Compound; Theory; Remark; Result
single silver atom on the (100) face of copper; PBEsol; the same calculation in r2SCAN+rVV10 missed its lab check on barriers; E_a for hopping along the fast-diffusion direction 0.457 eV
single Cu adatom on Ru(0001) with 0.25 ML Mo substituted into the top layer; RPBE; "not checked against measurements; the added element's arrangement is assumed"; E_a for hopping along the fast-diffusion direction 0.182 eV
isolated Mo_ad on pseudomorphic Mo_2ML/W(110); RPBE; "not checked against measurements; the added element's arrangement is assumed"; E_a for hopping along the fast-diffusion direction 0.595 eV
Mo adatom on a pseudomorphic monolayer of Pd on Mo(110); RPBE; "not checked against measurements; functionals disagree on its spin; the added element's arrangement is assumed"; "E_a for hopping along the fast-diffusion direction 0.325 eV; exchange diffusion barrier with a surface atom 0.614 eV"
isolated Co adatom on Ta(110) under 3% biaxial tensile strain; r2SCAN+rVV10; "not checked against measurements; functionals disagree on its spin"; E_a for hopping along the fast-diffusion direction 0.552 eV